Simulation summary

orthorhombic CoCu [Pmma] by r2SCAN+SOC → net magnetization 0.9 μB/atom
orthorhombic dimanganese nitride (Mn$_2$N) [Pnnm], +2% biaxial strain in the (001) plane, other dimensions held by HSE06 → net magnetization 2.2 μB/atom